PET-OMat-S (machine-learned potential) gives Tl2TeCl4I2 (space group I4/m) a formation energy per atom of -0.86 eV atom⁻¹.

LDA predicts that Br1 Cl1 Cu2 I4 (space group Pm, #6) (remark: doubtful: it includes the strain energy of another functional's geometry) has a formation energy per atom of -0.50 eV atom⁻¹.

PET-OMat-S (machine-learned potential) predicts that Al5 Co2 Ir2 Pd1 (space group C2/m, #12) has a formation energy per atom of -0.76 eV atom⁻¹.

PBEsol gives Mg4Pt2PdAg (space group R-3m) a formation energy per atom of -0.65 eV atom⁻¹.

SevenNet-0 (machine-learned potential) gives Cu5 Ni3 (space group Cmmm, #65) a formation energy per atom of 0.03 eV atom⁻¹.

r²SCAN gives B1 Ga2 Hf6 (space group P4/mmm, #123) a formation energy per atom of -0.32 eV atom⁻¹.

r²SCAN predicts that Ir1 Li1 S2 (space group P-3m1, #164) has a formation energy per atom of -0.91 eV atom⁻¹.

PET-OMat-S (machine-learned potential) gives ZrTiFe2Ir2Si2 (space group P-4m2) a formation energy per atom of -0.62 eV atom⁻¹.

RPA@r2SCAN gives Hg1 Pb1 Se2 (space group R-3m, #166) a formation energy per atom of -0.33 eV atom⁻¹.

HSE06 gives Pt2 Ta1 Ti5 (space group P-4m2, #115) a formation energy per atom of -0.69 eV atom⁻¹.

MS2 gives Ni2 Pt1 Si6 (space group I4/mmm, #139) (remark: doubtful: it includes the strain energy of another functional's geometry) a formation energy per atom of -0.19 eV atom⁻¹.

MACE-MPA-0 (machine-learned potential) predicts that Cd2 Hg1 S4 Zn1 (space group Pm, #6) has a formation energy per atom of -0.54 eV atom⁻¹.